We ran dielectric-dependent PBE0 on a film of Zr0.7Si0.3O1.71N0.19 on 4H-SiC (remark: a learned potential made the glass) and found that its computed Eg,ins is 5.682 eV.